[r²SCAN] PbAu4Ge in I-4m2: atomic volume = 21 A^3/atom
[GGA-PBEsol] AlCo2Ta in P4/mmm: atomic volume = 12 A^3/atom